At the r2SCAN with semicore states level, an O atom (bonded to 4 In at 2.07 to 2.37 Å) in amorphous In-Ga-Zn oxide (In:Ga:Zn = 4:1:1) (defect-free, quenched sample 7) (remark: such values missed their lab check; a learned potential made the glass) shows a quadrupole coupling C_Q of ¹⁷O of 3.01 MHz. According to HSE06 ΔSCF, a Si atom (bonded to 4 Si at 2.36 to 2.37 Å; 2.9 Å from the defect's centre; 2.0 Å into the Si from the interface) at interstitial H (charge -1; 1.9 Å into the Si from the interface) in a stack of fully strained Si on Si$_{0.75}$Ge$_{0.25}$(001) (remark: atoms' shifts narrowly missed their lab check; one small model of the interface; the frozen core made Si's shifts 12% too large in test molecules) has a core-level Si 2p binding-energy shift (relative to the same atom without the defect) of -0.30 eV. At the PBEsol ΔSCF on r2SCAN+rVV10 geometries level, an O atom (in a molecule with no bond to the surface; bonded to C and Ni; one of 4 alike) of intact adsorbed Ni(acac)2 on (101) surface of α-cristobalite SiO$_2$ with a single-silanol density of 4.9 nm⁻² (at a coverage of 0.61/nm²) (remark: its lab check passed, but had no case like this) shows a core-level O 1s binding energy (from the vacuum level of the adsorbate-free surface, calibrated to one measured line) of 538.03 eV and a core-level O 1s binding-energy shift (relative to the substrate's own line) of 0.09 eV. According to harmonic transition-state theory on RPBE//rev-vdW-DF2, Ru(CO)$_4$* → Ru(CO)$_3$* + CO* on Ru(0001) precovered with 5.9 O atoms/nm² (surface cell area 1.02 nm²) (remark: the layer rearranges into a higher form than its reference, and a lower one may exist; may be too fast, as any rise to the separated fragments isn't counted) has a log10 of the forward rate constant in s⁻¹ (200 °C) of 10.9, a log10 of the forward rate constant in s⁻¹ (300 °C) of 11.2, a log10 of the forward rate constant in s⁻¹ (400 °C) of 11.4 and a log10 of the reaction probability per collision from the gas (300 °C, if the layer doesn't block it) of 0.0. According to r2SCAN with half a core hole, an O atom (neighbours Zn at 1.92 Å (which has 4 O), Zn at 1.93 Å (4 O), In at 2.25 Å (5 O), In at 2.58 Å (6 O)) in a-InZnO (In:Zn = 1:2) (sample 4, generated by quenching, no defect introduced, smeared by 1 eV, energy axis anchored to the peak position measured for ZnO) (remark: such values missed their lab check; a learned potential made the glass) has an onset of the O K-edge absorption (where the cross-section reaches 0.25 Mb) of 530.94 eV, a centroid of the O K-edge absorption (over 528 to 548 eV) of 538.56 eV, a peak energy of the O K-edge absorption (1st of 3 peaks) of 534.6 eV, a peak energy of the O K-edge absorption (2nd of 3 peaks) of 537.7 eV and a peak energy of the O K-edge absorption (3rd of 3 peaks) of 545.2 eV. According to transition-state theory on RPBE with PBEsol's prefactor, an isolated titanium adatom on the (111) surface of platinum subjected to 3% tensile biaxial strain (remark: not checked against measurements) has a rate per path of hopping in the easiest direction (25 °C) of 4.6e+06 s⁻¹, a rate per path of hopping in the easiest direction (100 °C) of 7.4e+07 s⁻¹, a rate per path of hopping in the easiest direction (250 °C) of 1.7e+09 s⁻¹ and a rate per path of hopping in the easiest direction (400 °C) of 1e+10 s⁻¹. At the LDA level, polar orthorhombic (Pca21) Hf$_{0.5}$Zr$_{0.5}$O$_2$ with Pr on 6.25% of the cation sites and compensating vacancies on 1.56% of the O sites (σ = 0, Hf$_{15}$Zr$_{15}$Pr$_2$O$_{63}$ SQS (one configuration), monodomain, direction 1 = longest axis, direction 3 = +P defined from the fluorite structure) (remark: not checked against measurements) shows a piezoelectric constant d33 of -3.7 pm/V, a piezoelectric constant d31 of -0.5 pm/V, a piezoelectric constant d32 of -2.8 pm/V, a piezoelectric constant d15 of -1.9 pm/V, a piezoelectric constant d24 of 8.4 pm/V and a piezoelectric constant d33,f of a clamped film (along c) of -4.87 pm/V. At the RPBE ΔSCF on r2SCAN+rVV10 geometries level, a C atom (in C2H5; bonded to 3 H and C; one of 2 alike) of the adsorbed product of the step ZnEt* → Zn* + Et* (earlier: ZnEt2 dissociates at its bond to Et) on clean Rh(111) (at a coverage of 1.01/nm²) (remark: not checked against measurements; the product may have lower forms) shows a core-level C 1s binding-energy shift (relative to C bonded to 3 H and C in gaseous ZnEt2, after adding the adsorbate-free surface's work function) of -1.47 eV.